1. La3Ru2Sn3 (C2/m): DFT-r2SCAN elastic constant (C46) -2.1 GPa
2. SrRuRhSb2 (I-4m2), 121Sb Mössbauer spectrum: DFT-r2SCAN isomer shift against InSb (Sb) 1.24 mm/s, quadrupole coupling (Sb) -4.72 mm/s, field gradient Vzz (Sb) 10.8 ×10²¹ V/m², field gradient's asymmetry (Sb) 0.61
3. TiW (Pmmn, No. 59): DFT-r2SCAN unscreened plasma energy of free electrons 4.04 eV, least unscreened plasma energy over polarisations 3.08 eV, lowest plasmon 10.26 eV, plasmonic quality −ε1/ε2 at 633 nm 0.00, sunlight absorbed by an opaque piece 38 %, daylight through a 10 nm film 23 %
4. Li3Co3CrO8 (C2/m, No. 12): r²SCAN+U volume 8.7 Å³ per atom
5. TiCr (P63/mmc, No. 194): DFT-r2SCAN states at the Fermi level per eV per atom of its element (Ti 3d) 0.46, states at the Fermi level per eV per atom of its element (Cr 3d) 0.23
6. CsKPdH4 (I-4m2, No. 119): DFT-r2SCAN electron mass (in the ab plane) 0.60 m_e, electron mass (along c) 2.8 m_e
7. Co3Se2S2 (C2/m): DFT-r2SCAN nearest neighbours (Co–S) 2.23 Å, nearest neighbours (Co–Se) 2.43 Å
8. cadmium chloride (P-3m1, No. 164): r²SCAN+rVV10 field gradient Vzz (Cd) 1.83 ×10²¹ V/m², field gradient's asymmetry (Cd) 0.00, field gradient Vzz (Cl) -2.92 ×10²¹ V/m², field gradient's asymmetry (Cl) 0.00, quadrupole coupling size (Cl) 5.77 MHz, highest NQR line (Cl) 2.89 MHz